First-principles data

We ran r²SCAN with half a core hole on an O atom (neighbours Ga at 1.82 Å (which has 3 O), Zn at 1.94 Å (4 O), In at 2.07 Å (5 O); 2.84 Å from the defect) at an O vacancy (charge 0; the missing O was bonded to 2 In and 1 Ga; nearest metals In at 1.7 Å, Ga at 1.7 Å, In at 1.8 Å, Zn at 3.4 Å and In at 3.8 Å) in low-density a-InGaZnO₄ (ρ = 4.75 g/cm³) (remark: such values missed their lab check; a learned potential made the glass) and found that its E_onset(with defect) − E_onset(without defect) for the same atom's O K-edge absorption is -0.84 eV and its O K-edge XANES centroid shift (same atom, with defect minus without) is -0.02 eV.